compound, case, method, remark, isotropic ¹⁷O hyperfine coupling [MHz], principal ¹⁷O hyperfine value (smallest in size) [MHz], principal ¹⁷O hyperfine value (middle in size) [MHz], principal ¹⁷O hyperfine value (largest in size) [MHz]
"amorphous multicomponent oxide with In, Ga and Zn cations in a mole ratio of 10:1:1", "O atom (neighbours Ga at 1.91 Å (which has 4 O), In at 2.12 Å (5 O), In at 2.19 Å (5 O); H at 2.20 Å; 2.2 Å from the defect) at interstitial H (charge 0; as H on metal; nearest metals Zn at 1.7 Å, In at 2.2 Å, In at 2.8 Å, In at 3.0 Å and Ga at 3.2 Å)", HSE06 on r2SCAN geometries, a learned potential made the glass; the structure isn't a minimum in HSE06; this form is never the stable one in HSE06, -51.0, -24.0, -26.0, -103
"amorphous multicomponent oxide with In, Ga and Zn cations in a mole ratio of 5:1:6", "O atom (neighbours Zn at 2.05 Å (which has 4 O), In at 2.30 Å (5 O), In at 2.33 Å (5 O); H at 0.972 Å; 0.97 Å from the defect) at an O vacancy holding two H (charge +1; as one H on metal and a hydroxyl; the missing O was bonded to 2 In and 1 Ga; nearest metals Ga at 1.9 Å, In at 2.4 Å, In at 2.5 Å, Zn at 3.2 Å and Zn at 3.7 Å)", HSE06 on r2SCAN geometries, not checked against measurements; a learned potential made the glass; this form is never the stable one in HSE06, -37.0, -29.0, -29.2, -52.8
reduced-density amorphous InGaZnO4 (ρ = 5.53 g cm⁻³), "O atom (neighbours Zn at 1.91 Å (which has 4 O), Zn at 2.07 Å (5 O), In at 2.14 Å (4 O), In at 2.23 Å (5 O); 2.37 Å from the defect) at an O vacancy (charge +1; the missing O was bonded to 2 In and 2 Zn; nearest metals In at 1.9 Å, In at 2.2 Å, Zn at 2.4 Å, Zn at 3.1 Å and Zn at 3.6 Å)", r2SCAN, not checked against measurements; a learned potential made the glass; this form is never the stable one in HSE06, -57.9, -49.1, -49.9, -74.6
"amorphous multicomponent oxide with In, Ga and Zn cations in a mole ratio of 3:1:1", "O atom (neighbours In at 2.09 Å (which has 4 O), In at 2.21 Å (6 O), In at 2.26 Å (6 O), In at 2.27 Å (4 O); 2.47 Å from the defect) at an O vacancy (charge +1; the missing O was bonded to 2 In and 2 Zn; nearest metals Zn at 1.7 Å, In at 2.1 Å, Zn at 2.3 Å, In at 2.4 Å and In at 3.8 Å)", LAK on r2SCAN geometries, not checked against measurements; a learned potential made the glass; it may ionize in a larger cell; this form is never the stable one in HSE06, -82.0, -70.0, -70.0, -106